With r²SCAN, we obtain for an In atom (with a share of the trapped electrons; neighbours O at 2.16, 2.30, 2.33 and 2.42 Å; nearest metal Zn at 2.66 Å; 3.46 Å from the defect) at interstitial H (charge -1; as a hydroxyl; nearest metals Zn at 2.3 Å, Zn at 2.6 Å, Zn at 2.6 Å, In at 2.7 Å and Zn at 2.9 Å) in InGaZnO$_4$ quenched into the amorphous state at 3 K ps⁻¹ (remark: not checked against measurements; a learned potential made the glass; metals trap two of the electrons, and in HSE06 such forms are almost never as stable as charge +1; includes a lasting rearrangement of the glass; without the cell's charged background, about 0.2 eV higher per unit of positive charge; with the core hole its sign may differ) an initial-state ΔBE(In 1s) vs. the In mean in the defect-free film of 0.47 eV and an initial-state indium 1s core-electron binding energy minus that of the same atom without the defect of 0.73 eV.